Calculated properties

[PET-MAD-S 1.6 (machine-learned potential)] TiSn3S4Te4 [C2], biaxial ε_∥ = -1.5%, (100) plane: strain energy E_s = 1.725 meV/atom, average in-plane stress (tensile positive) = -0.672 GPa
[r2SCAN] Ti3Fe4Ga [P4/mmm], +4.5% biaxial strain in the (001) plane: N(E) within ~0.2 eV of E_F = 0.566 states/eV per atom, strain energy E_s = 60.69 meV/atom, average in-plane stress (tensile positive) = 16.77 GPa
[rSCAN] Ba2LaSbO6 [R-3], biaxial ε_∥ = -1.5%, (0001) plane: average volume per atom = 15.8 Å³ per atom
[rigid-ion Morse (force field)] BaAl2ZrO6 [R32]: average volume per atom = 10.9 Å³ per atom
[r²SCAN0] CsNa2Bi [Fm-3m]: computed lowest direct band-gap energy E_dir = 1.594 eV
[optB88-vdW] Ti2Cu3Ru [Cmmm]: N(E) within ~0.2 eV of E_F = 0.918 states/eV per atom
[r2SCAN] ZrW2VSi4 [C2/m]: N(E) within ~0.2 eV of E_F = 0.548 states/eV per atom
[r2SCAN] FrKNaP [P-3m1]: computed bandgap = 0.31 eV
[PBEsol] Ta2MoGe2Si4 [C2], at 12 gigapascals: N(E) within ~0.2 eV of E_F = 0.320 states/eV per atom
[LDA] ZnSiO3 (zinc metasilicate) [Ibam], +1% uniaxial strain parallel to [001]: computed lowest direct band-gap energy E_dir = 3.502 eV
[HSE06] Ca6HfS8 [Fm-3m], -1.5% uniaxial strain parallel to [111]: computed bandgap = 3.22 eV
[PBEsol+DMFT] RuFe2ZnC [P4/mmm]: largest long-lived d-shell local moment in the paramagnetic state = 1.382 μB, maximum short-time (τ = 0) d-shell moment = 2.082 μB, mass enhancement m*/m = 3.655
[PBEsol] Ni8N [Fm-3m]: lowest q = 0 optical phonon frequency ν_opt (minus sign if imaginary) = 111.5 cm-1
[HSE06] InGaPAs [Pmm2], biaxial ε_∥ = -0.8%, (001) plane: computed bandgap = 1.16 eV
[AM05] TiNi4Zn2Ge [P4/mmm]: average volume per atom = 12.0 Å³ per atom
[PBEsol] Ga5AsSb4 [I-4], biaxial ε_∥ = +0.75%, (110) plane: strain energy E_s = 0.782 meV/atom, average in-plane stress (tensile positive) = 0.698 GPa